Simulation summary

We ran HISS+SOC on Cs2PbCl6 (space group P-3m1) and found that its calculated VBM–CBM gap is 3.42 eV. We ran hybrid DFT (HSE06) on tetragonal Ga2AlAs3 (space group I-4m2) (-1% biaxial strain parallel to (001)) (remark: doubtful: the k-mesh, or the interpolation on it, may be too coarse) and found that its calculated VBM–CBM gap is 1.89 eV. We ran hybrid DFT (HSE06) on trigonal Rh3PtGa2 (space group P-3m1) and found that its calculated VBM–CBM gap is 0.00 eV. When zinc-blende beryllium monosulfide (+1.5% biaxial strain parallel to (110)) is calculated with hybrid DFT (HSE06), the calculated VBM–CBM gap is 4.08 eV. Experimentally, unstrained BeS (F-43m) has a band gap of 5.5 eV.